Within harmonic transition-state theory on r2SCAN+rVV10//rev-vdW-DF2, OBO* → BO* + O* on Mo(321) (remark: the same calculation in rev-vdW-DF2 missed its lab check on barriers) is found to have a log₁₀ of the forward rate constant kf (s⁻¹) at 200 °C of 4.2, a log₁₀ of the forward rate constant kf (s⁻¹) at 300 °C of 5.8, a log₁₀ of the forward rate constant kf (s⁻¹) at 400 °C of 6.9 and a lg(k_rev/s⁻¹) at 300 °C, site-normalised, unit coverages of 3.3.
Within harmonic transition-state theory on r2SCAN+rVV10//rev-vdW-DF2, the reaction C6H6* + O* → cyclo[CCHCHCHCHCH]* + OH* on Ru(10-15) (remark: the same calculation in rev-vdW-DF2 missed its lab check on barriers) is found to have a log10 of the forward reaction rate per site in s⁻¹ at unit coverages and 200 °C of -1.2, a log10 of the forward reaction rate per site in s⁻¹ at unit coverages and 300 °C of 1.2, a log10 of the forward reaction rate per site in s⁻¹ at unit coverages and 400 °C of 2.9 and a lg(k_rev/s⁻¹) at 300 °C, site-normalised, unit coverages of 1.3.
the reaction cyclo[CH(O)CHCH2CH2CHCH]* → cyclo[CH(O)CHCH2CHCHCH]* + H* on Ir(111) was studied in harmonic transition-state theory on optB88-vdW//rev-vdW-DF2 (remark: the same calculation in rev-vdW-DF2 missed its lab check on barriers), where its log₁₀ of the forward rate constant kf (s⁻¹) at 200 °C equals 10.2, its log₁₀ of the forward rate constant kf (s⁻¹) at 300 °C equals 10.7, its log₁₀ of the forward rate constant kf (s⁻¹) at 400 °C equals 11.1 and its lg(k_rev/s⁻¹) at 300 °C, site-normalised, unit coverages equals 4.1.
Within harmonic transition-state theory on rev-vdW-DF2, the reaction AlH3I* + Cu* → AlH2I* + CuH* on Cu(111) (remark: this method missed its lab check on barriers; a bond is so stretched that an adsorbate may be little more than its pieces) is found to have a log10 of the forward reaction rate per site in s⁻¹ at unit coverages and 200 °C of 11.4, a log10 of the forward reaction rate per site in s⁻¹ at unit coverages and 300 °C of 11.7 and a log10 of the forward reaction rate per site in s⁻¹ at unit coverages and 400 °C of 12.0.
Within harmonic transition-state theory on r2SCAN+rVV10//rev-vdW-DF2, the reaction CH3CH2CH2C* → CH3CH2CHC* + H* on Rh(211) (remark: the same calculation in rev-vdW-DF2 missed its lab check on barriers; the slab's lower magnetic state isn't used) is found to have a log₁₀ of the forward rate constant kf (s⁻¹) at 200 °C of 7.5, a log₁₀ of the forward rate constant kf (s⁻¹) at 300 °C of 8.4, a log₁₀ of the forward rate constant kf (s⁻¹) at 400 °C of 9.1 and a lg(k_rev/s⁻¹) at 300 °C, site-normalised, unit coverages of 5.8.